Calculated properties

Compound; Case; Method; Remark; ¹⁹⁵Pt isotropic hyperfine constant [MHz]
3C-SiC; silicon-site platinum, 3C polytype, charge 0, spin 1, about Cs symmetry, nucleus: Pt with 4 C at 2.04 to 2.05 Å, part of the defect and with the most spin; r2SCAN on HSE06 geometries; "transition-metal guests' couplings missed their lab check; the ground state is unsure; much of the isotropic part may be the PAW potential's error; the orbital term is left out, and may be large; in a test radical the isotropic part was over 25% off the all-electron value"; -467